Simulation summary

trigonal ordered HfS₀.₅Se₀.₅Te (space group P3m1, No. 156); LDA; density of states within about 0.4 eV of the Fermi level 0.259 states/eV per atom
hexagonal LaCu₂Si₃ (space group P6/mmm, No. 191); GGA-PBEsol; volume 15.8 Å³/atom
orthorhombic Nb₂C (space group Pnnm, No. 58); r²SCAN; density of states within about 0.2 eV of the Fermi level 0.395 states/eV per atom; Drude plasma energy (mean over directions) 3.807 eV; resistivity times mean free path, ρλ (mean over directions) 16.04 10⁻¹⁶ Ω m²; energy relative to the P-3m1 structure 0.33 meV/atom
rhombohedral TiSnPtS₆ (space group R3, No. 146), +2.4% biaxial strain in (0001), no Poisson relaxation; HSE06+D3(BJ) (remark: without LO-TO splitting); highest zone-center phonon 334 cm-1
tetragonal KLiHgSe₂ (space group I4̄m2, No. 119); PET-OMAD-S (machine-learned potential); volume 25.0 Å³/atom
rhombohedral CdAlSbTe (space group R3m, No. 160); HSE06; calculated smallest direct gap 1.690 eV
monoclinic Ta₂RuCN₂ (space group Pm, No. 6); r²SCAN; mean distance from the Ru site to its 6 nearest neighbours 2.219 Å
cubic MoMn₂Al (space group Fm3̄m, No. 225), (001)-plane biaxial strain: -3%; LDA (VWN); density of states within about 0.2 eV of the Fermi level 0.941 states/eV per atom; mean Fermi velocity 2.063 10⁵ m/s; spin polarisation near the Fermi level -65.64 %; largest spin moment on one atom 0.686 μB
rhombohedral ordered CaHg₀.₅Zn₀.₅Se₂ (space group R3m, No. 160); LDA; hole mass (harmonic mean over directions) 0.265 m_e
FeCoSn2Si2 (space group C2); r2SCAN-L (remark: doubtful: it includes the strain energy of another functional's geometry); formation energy 0.16 eV/atom
cubic Co₆In₂CN (space group Fm3̄m, No. 225); PET-OMat-S (machine-learned potential); formation energy -0.04 eV/atom
monoclinic Si₄Ge₃C (space group Cm, No. 8); PET-MAD-S 1.6 (machine-learned potential); highest zone-centre vibration of the computed cell 710.4 cm⁻¹; energy of mixing from SiGe and SiC in the C2/m structure 155.4 meV/atom
tetragonal K₂CsOBr (space group P4/mmm, No. 123); GAM (remark: without LO-TO splitting); highest zone-center phonon 212 cm-1
rhombohedral RbAu₃Si (space group R3m, No. 160), (112̄0)-plane biaxial strain: +1%; optB88-vdW; energy relative to the unstrained cell 1.274 meV/atom; mean in-plane stress, positive in tension 0.873 GPa
Mg2CdBN3 (space group P63/mmc); GAM (remark: without LO-TO splitting); highest zone-center phonon 1778 cm-1
tetragonal ordered Mg₀.₅Cd₀.₂₅Zn₀.₂₅O (space group P4̄m2, No. 115); PET-OMat-S+D3(BJ) (machine-learned potential); bulk modulus 117 GPa
spinel Si₃N₄, +4.5% [111] uniaxial strain, lateral dimensions fixed; DD-r2SCANH; calculated smallest direct gap 4.896 eV [expt.: unstrained Si3N4 (γ, spinel, Fd-3m): band gap 5.05 eV]
LiYTe2 (space group P-3m1); MACE-MPA-0 (machine-learned potential); volume 28.9 Å³/atom
orthorhombic Lu₃SeP₂ (space group Immm, No. 71); mBEEF; density of states within about 0.2 eV of the Fermi level 0.228 states/eV per atom
orthorhombic Hf₃PbC (space group Cmcm, No. 63); MACE-MPA-0 (machine-learned potential); bulk modulus 141 GPa
orthorhombic Sc₄As₃S (space group Cmmm, No. 65); MS-B86bl; formation energy -1.56 eV/atom
monoclinic Ba₂LaZrO₆ (space group C2/m, No. 12), -2.4% [010] uniaxial strain; GGA-PBEsol; lowest optical phonon at the zone centre (negative if imaginary) 75.66 cm⁻¹
monoclinic Li₂CdSiSe₃Te (space group Cm, No. 8); GGA-PBEsol; volume 24.8 Å³/atom
rhombohedral BaPtZnIn (space group R3m, No. 160), +1.5% [0001] uniaxial strain, lateral dimensions fixed; PET-OMAD-S (machine-learned potential) (remark: without LO-TO splitting); highest zone-center phonon 182 cm-1
orthorhombic GaO (space group Immm, No. 71); GFN1-xTB (tight binding) (remark: doubtful: it relaxed to a cell whose proportions differ from the given one's by over 8%); volume 14.6 Å³/atom
monoclinic Rb₃Bi₃Te₂SSe₃ (space group Cm, No. 8); GGA-PBEsol; bulk modulus 32 GPa
Ba4TeO3 (space group Pm-3m); PET-MAD-S 1.6 (machine-learned potential) (remark: doubtful: the cell and its end members may not have kept one structure); energy of mixing from BaO and BaTe in the Fm-3m structure 547.4 meV/atom
trigonal ScTiN (space group P3m1, No. 156), using the ScZrN cell parameters; r²SCAN; calculated band gap 0.00 eV
orthorhombic ordered W₀.₅Mo₀.₅Al (space group Cmmm, No. 65); HSE06 (remark: doubtful: it includes the strain energy of another functional's geometry); formation energy 0.03 eV/atom
orthorhombic ordered Rb₀.₅Li₀.₅Cl (space group Cmcm, No. 63); LDA; calculated band gap 5.03 eV
Cd2MgS2Te (space group P3m1); GGA-PBEsol; elastic constant C44 12.32 GPa; Poisson's ratio (Hill average) 0.360; longitudinal speed of sound in a polycrystal 3.975 km/s; transverse speed of sound in a polycrystal 1.859 km/s; elastic Debye temperature 207.5 K
rhombohedral CsCO₃ (space group R3̄c, No. 167); HSE06; bulk modulus 12 GPa